Within DFT-HSE06, monoclinic RbAgYF5 (No. 15) is found to have a calculated band gap of 4.8 eV.
monoclinic Hf8Sb2As (No. 12) was studied in DFT-r2SCAN, where its states at Fermi level with spin-orbit coupling equals 0.63 per eV per atom.
trigonal Mg6IrAg2 (No. 164) was studied in DFT-r2SCAN, where its interband ε2 (3 eV) equals 7.5 and its interband ε2 (5 eV) equals 2.7.
orthorhombic V3W2Si3 (No. 72) was studied in DFT-r2SCAN, where its nearest neighbours (Si–Si) equals 2.38 Å, its nearest neighbours (V–V) equals 2.38 Å, its nearest neighbours (V–Si) equals 2.47 Å and its nearest neighbours (W–Si) equals 2.51 Å.